Calculated properties

Formula  Space group  Case  Theory  Isotropic ¹⁷O HFCC [MHz]  Anisotropic ¹⁷O hyperfine coupling constant b (A∥ = a + 2b) [MHz]  ¹⁷O quadrupole coupling constant [MHz]  Asymmetry of the EFG tensor  ∫(ρ↑ − ρ↓) dV over the atom's Voronoi cell [electrons]  Ns↑ − Ns↓ in the atom's PAW sphere [electrons]
HfZrO4 (HZO)  Pc  Au-on-Hf substitution (Au_Hf), polar orthorhombic phase, Hf and Zr in alternate (001) planes, charge 0, spin 1/2, about C1 symmetry, nucleus: O with 2 Hf at 2.04 to 2.12 Å and 1 Zr at 2.16 Å, 2.52 Å from the atom with the most spin  HSE06  -10.8  -9.05  1.46  0.63  0.052  0.002